DFT results

| crystal | system | functional | remark | result |
|---|---|---|---|---|
| NHNH adsorbed on Mo(110) | - | rev-vdW-DF2 | this method missed its lab check | adsorption energy (negative values indicate binding) -3.71 eV; ΔE_form (ref. NH₃(g) and H₂(g)) -0.47 eV |
| CoH(PF3)4 adsorbed on Co/Si-terminated CoSi(100) | - | rev-vdW-DF2 | this method missed its lab check | adsorption energy (negative values indicate binding) -0.72 eV; formation energy relative to Co(s), HF(g), PH₃(g) and H₂(g) -8.41 eV |
| Hf(MeCp)2Me(OMe) adsorbed on Si(100)-(2×1), with one Cl on each dimer atom | molecular adsorption, coverage 0.42 nm⁻² | ωB97M-V//r²SCAN+rVV10 | not checked against measurements; at best metastable, as a reacted form is lower in r2SCAN+rVV10 | E_ads (negative for stable adsorption) -0.68 eV |
| trisilylamine adsorbed on bare anatase TiO2(101) | molecular adsorption, coverage 0.86 nm⁻² | r²SCAN+rVV10 | not checked against measurements; at best metastable, as a reacted form is lower in r2SCAN+rVV10 | E_ads (negative for stable adsorption) -0.92 eV |